Ir₅Be₃Si₂ [I4/m, #87] | DFT (r2SCAN) | theoretical VBM–CBM gap 0.0 eV
silver cyanide [R3m, #160] | r2SCAN+rVV10 | theoretical VBM–CBM gap 3.1 eV
LiIn₂Al₂Sb₃Te₂ [I-4m2, #119] | r2SCAN+rVV10 | shear modulus G 20 GPa | E-modulus 51 GPa
HfCoSi [Pnma] | DFT (r2SCAN) | volume 14 Å³/atom
Sr₉Fe₅WO₂₁ [Cm, #8] | r2SCAN+U (remark: the magnetic order is undecided) | magnetic moment per atom 0.3 μ_B/atom
alpha-molybdenum disilicide [I4/mmm, #139] | DFT (r2SCAN) | mass density 6.30 g/cc | formation energy ΔEcp relative to the most competing phases -149 meV atom⁻¹ | cohesive energy (E_coh) 5.46 eV/atom | DOS(EF) 0.07 per eV per atom [expt.: density 6.2 g/cm³ (ceramic, true density)]
MoNF [Pmma, #51] | DFT (r2SCAN) | maximum local magnetic moment 0.54 Bohr magnetons | magnetic polarization J 0.00 T | magnitude of the spin polarisation of the Fermi-level density of states 0.00 % | ferromagnetic stabilization energy relative to the lowest competing magnetic order -38 meV per magnetic atom
Cu₅TeS₃ [Pnma, #62] | DFT (r2SCAN) | volume 18 Å³/atom